Calculated properties

We ran r2SCAN+D3(BJ) on Cd3Bi2S2Cl8 (No. 12) and found that its mean distance from the Cd site to its 2 nearest neighbours is 2.433 Å.